Simulation summary

Ag₂CuSn intermetallic (space group Imm2, no. 44) by DFT (r2SCAN) => average volume per atom 17.3 Å^3/atom
tantalum germanide TaGe (space group Cmmm, no. 65) by DFT (r2SCAN) => N(E) within ~0.4 eV of EF 0.620 states/eV per atom, maximum phonon frequency at Γ (simulation cell) 261.5 cm-1
Co₄NiPtGa₆ intermetallic (space group I4/mmm, no. 139), at 10 GPa by DFT (r2SCAN) => volumetric strain -4.516 %
HfRu₂In intermetallic (space group Immm, no. 71) by DFT (PBEsol) => theoretical band gap 0.00 eV
ordered Ga₀.₇₅Al₀.₂₅P (space group Pmm2, no. 25), on the lattice of Ga3AlAs4 by DFT (PBEsol) => theoretical band gap 1.15 eV
silver calcium yttrium fluoride AgCaYF₆ (space group P3, no. 143) by PET-MAD-S 1.6 (machine-learned potential) => average volume per atom 12.6 Å^3/atom
BaLu₃ intermetallic (space group P4/mmm, no. 123) by PET-MAD-S 1.6 (machine-learned potential) => stiffness matrix element C44 21.21 GPa, polycrystalline Poisson's ratio ν (Hill average) 0.299, polycrystalline longitudinal sound velocity 2.438 km s⁻¹, aggregate shear-wave velocity VS 1.306 km s⁻¹, ΘD (elastic) 134.7 K
wolframite-type NbInO₄, +3% shear strain between [100] and [010] by hybrid DFT (HSE06) => average nearest-neighbor distance ⟨dNN⟩ 1.942 Å, shortest O–neighbor distance in the first coordination shell 1.863 Å, d_max from O to its first coordination shell 2.188 Å
francium calcium chloride Fr₂CaCl₄ (space group I4/mmm, no. 139) by LDA+SOC => theoretical band gap 4.37 eV
Zn₃PtSn₈ intermetallic (space group Pm-3m, no. 221) by r2SCAN+SOC (remark: doubtful) => N(E) within ~0.4 eV of EF 0.468 states/eV per atom
o-MAX AlMo₂TiC₂ by DFT (LDA) => ΔHf -0.55 eV atom⁻¹
Mg5Se2Te3 (space group I-4m2) by DFT (r2SCAN) => a 4.444 Å, unit-cell parameter c 30.98 Å, volumetric mass density 3.596 g/cm³, average nearest-neighbor distance ⟨dNN⟩ 2.693 Å, shortest Se–neighbor distance in the first coordination shell 2.605 Å, d_max from Se to its first coordination shell 2.613 Å
TaCuSi2 (space group P4/nmm) by r2SCAN+SOC => ΔHf -0.35 eV atom⁻¹
ordered Rb₀.₅Na₀.₅ZnP (space group P-3m1, no. 164) by DFT (PBEsol) => effective mass of electrons 0.14 m0
barium lanthanum oxide BaLa₂O₂ (space group I4/mmm, no. 139), on the lattice of BaY2O2 by LAK => theoretical band gap 0.00 eV
AlCdAsSe (space group R3m, no. 160), -2% biaxial strain in the (0001) plane by SCAN => theoretical band gap 1.50 eV
strontium zinc oxide Sr₅ZnO₆ (space group C2/m, no. 12) by HSE06+BSE => RI at 589 nm (incl. excitons) 2.079
Hf₂CAs (space group P6₃/mmc, no. 194) by DFT (r2SCAN) => N(E) within ~0.2 eV of EF 0.425 states/eV per atom
beryllium zinc sulfide BeZnS₂ (space group P-4m2, no. 115), +3% biaxial strain in the (001) plane by DFT (PBEsol) => average volume per atom 17.0 Å^3/atom
ZnAlGaSe3Te (space group P1) by DFT (r2SCAN) => mean interatomic distance between gallium and its 4 nearest neighbouring atoms 2.475 Å
AlSc₂Zr intermetallic (space group P4/mmm, no. 123) by HSE12s+SOC => theoretical band gap 0.00 eV
PbMg₂SiSb₄ (space group I-4, no. 82), -1.6% biaxial strain in the (001) plane by DFT (r2SCAN) => theoretical band gap 0.28 eV
IrCo₄ intermetallic (space group I4/m, no. 87) by DFT (PBEsol) => aggregate shear-wave velocity VS 3.165 km s⁻¹, ΘD (elastic) 469.3 K
titanium vanadium tantalum sulfide TiVTaS₆ (space group P3m1, no. 156) by DFT (PBEsol) (remark: doubtful: it includes the strain energy of another functional's geometry) => ΔHf -1.17 eV atom⁻¹